First-principles data

Bi₂Na₂Rb₃Fr (space group P3m1, #156) was studied in r²SCAN+rVV10 shifted to the HSE06 gap, where its refractive index at 589 nm (across c) equals 2.91 and its refractive index at 589 nm (along c) equals 3.10.